[LAK] PTeAsSe2, sheet, +3% uniaxial strain in its plane, at right angles to a shortest lattice vector (remark: doubtful): CBM depth below vacuum = 4.53 eV
[HSE03] tungsten molybdenum telluride (WMoTe4), two-dimensional (2D) nanosheet, +1.5% uniaxial strain along a shortest lattice vector: CBM depth below vacuum = 3.73 eV
[DFT-LDA] niobium tungsten rhenium sulfide (NbWReS6), two-dimensional (2D) nanosheet, +1% uniaxial strain in its plane, at right angles to a shortest lattice vector, other dimensions held: CBM depth below vacuum = 4.75 eV
[AM05] manganese bismuth sulfide (MnBi2S4), two-dimensional (2D) nanosheet, -1% biaxial strain in its plane: CBM depth below vacuum = 4.51 eV
[GGA-PBEsol] GeBi2Te4, sheet, -1% biaxial strain in its plane (remark: doubtful): CBM depth below vacuum = 4.62 eV
[PBE0@PBE] AgBP2S6, sheet, -1.5% biaxial strain in its plane: CBM depth below vacuum = 3.68 eV
[HSE] ZrSn3S8, sheet: CBM depth below vacuum = 5.64 eV
[GGA-PBE] tungsten molybdenum selenide (WMoSe4), two-dimensional (2D) nanosheet, +2.25% uniaxial strain in its plane, at right angles to a shortest lattice vector, other dimensions held: CBM depth below vacuum = 3.93 eV
[HSE06+D3(BJ)] AgP2BiS6, sheet, on the lattice of AgP2BiSe6 (remark: doubtful: a control may not isolate what it is meant to, or may not be quite as described): CBM depth below vacuum = 4.16 eV
[GGA-PBE] ZrSSe, two-dimensional (2D) nanosheet, +1% biaxial strain in its plane (remark: doubtful): CBM depth below vacuum = 5.18 eV
[GGA-PBEsol] As2SeTe2, two-dimensional (2D) nanosheet: CBM depth below vacuum = 4.16 eV
[DFT-LDA] HfSSe, two-dimensional (2D) nanosheet: CBM depth below vacuum = 5.32 eV
[HSEsol] Mo2SSe3, two-dimensional (2D) nanosheet, +2% uniaxial strain in its plane, at right angles to a shortest lattice vector, other dimensions held (remark: doubtful): CBM depth below vacuum = 3.79 eV
[GGA-PBE] InSbTe3, two-dimensional (2D) nanosheet (remark: doubtful): CBM depth below vacuum = 4.60 eV
[DFT-LDA] BiSnSbS4, two-dimensional (2D) nanosheet (remark: doubtful): CBM depth below vacuum = 5.45 eV
[GGA-PBE] bismuth scandium sulfide (BiScS3), two-dimensional (2D) nanosheet: CBM depth below vacuum = 4.39 eV